DFT results

formula  symmetry  functional  mean Bader basin volume (La) [Å³]  mean Bader basin volume (Rh) [Å³]  mean Bader basin volume (P) [Å³]
La6PRh3  No. 11  r²SCAN  26.3  32.6  33.3